Simulation summary

- a-SiO2 (4.1 OH/nm²), reaction O-H* + Mo(PhEt)2 → O-Mo(PhEt)(PhEt·H)* (Mo(PhEt)2 = bis(ethylbenzene)molybdenum) at a full inhibitor layer of bis(dimethylamino)dimethylsilane (bound by SiMe2(NMe2)2 + H* → SiC4H12N* + C2H7N; 2.1 per nm²), less one molecule per cell,, simulation cell cross-section 1.45 nm²: HSE06-D3(BJ)//r2SCAN+rVV10 (remark: not checked against measurements; a lower path may exist; a spectator ligand has slipped on or left its metal; an unconfirmed saddle; one patch of a glass that a learned potential made; the reference layer relaxed to a lower form; the slab has a lower form) ETS relative to the separated reactants 1.74 eV, activation barrier relative to the adsorbed state 2.77 eV, transition-state destabilization by the inhibitor (positive if raised), inhibited minus uninhibited surface at their respective best sites 1.83 eV